Simulation summary

- gas-phase dissociative electron attachment e⁻ + MoMe(CO)2 → Mo(CO)2 + CH3⁻: CCSD(T)//ωB97X-D3(BJ) (remark: not checked against measurements; some of this molecule's thresholds have a large triples correction; a ground state's spin is unsure) thermochemical threshold energy at 0 K 2.52 eV
- gas-phase ion-pair formation e⁻ + Zr(NEtMe)2 → Zr(NEtMe)⁻ + NEtMe⁺ (rearranged) + e⁻: r²SCAN-D4//ωB97X-D3(BJ) (remark: not checked against measurements; a ground state's spin is unsure) thermochemical threshold energy at 0 K 8.60 eV
- the gas-phase dissociative electron attachment e⁻ + Rh(EtCp)(C2H4)2 → Rh(C2H4)2⁻ + EtCp: PBE0-D3(BJ)//ωB97X-D3(BJ) (remark: not checked against measurements) thermochemical threshold energy at 0 K 2.36 eV
- e + AsH → As+ + H- + e (ion-pair production, gas phase): B2GP-PLYP-D3(BJ)//ωB97X-D3(BJ) (remark: not checked against measurements; an atom's spin-orbit lowering may be too small) thermochemical threshold energy at 0 K 11.85 eV
- gas-phase electron–GeF$_2$Br$_2$ collision process yielding the GeFBr$_2$⁺ fragment ion, a neutral F atom and 2 free electrons: PBE0-D3(BJ)//ωB97X-D3(BJ) (remark: not checked against measurements) thermochemical threshold energy at 0 K 13.46 eV
- reaction Hf(NCO)$_2$(g) + e⁻ → Hf(NCO)⁺(g) + NCO⁻(g) + e⁻: PBE0-D3(BJ)//ωB97X-D3(BJ) (remark: not checked against measurements) thermochemical threshold energy at 0 K 8.61 eV
- gas-phase electron–BOCl$_2$ collision process yielding the BCl$_2$⁺ fragment ion, a neutral O atom and 2 free electrons: CCSD(T)//ωB97X-D3(BJ) (remark: not checked against measurements) thermochemical threshold energy at 0 K 13.08 eV
- dissociative electron attachment to gas-phase AuF$_3$ yielding AuF$_2$⁻ + F: CCSD(T)//ωB97X-D3(BJ) (remark: not checked against measurements) thermochemical threshold energy at 0 K -2.58 eV
- gas-phase dissociative ionization e⁻ + AlMe(NEt2) → Al(NEt2)⁺ + CH3 + 2 e⁻: ωB97M-V//ωB97X-D3(BJ) (remark: not checked against measurements) thermochemical threshold energy at 0 K 9.21 eV
- gas-phase dissociative ionization e⁻ + Ru(EtCp)(dmpd) → Ru(dmpd)⁺ + EtCp + 2 e⁻, dmpd: 2,4-dimethylpentadienyl: B2GP-PLYP-D3(BJ)//ωB97X-D3(BJ) (remark: not checked against measurements) thermochemical threshold energy at 0 K 11.25 eV
- the gas-phase dissociative electron attachment e⁻ + SiF3(OCH2CF3) → SiF2(OCH2CF3) + F⁻: B2GP-PLYP-D3(BJ)//ωB97X-D3(BJ) (remark: not checked against measurements) thermochemical threshold energy at 0 K 3.58 eV
- gas-phase dissociative electron attachment e⁻ + dmp → (CH3)2NCH2CH2CH + H⁻, parent molecule: 3-dimethylaminopropyl radical: ωB97M-V//ωB97X-D3(BJ) (remark: not checked against measurements; a ground state's spin is unsure) thermochemical threshold energy at 0 K 3.86 eV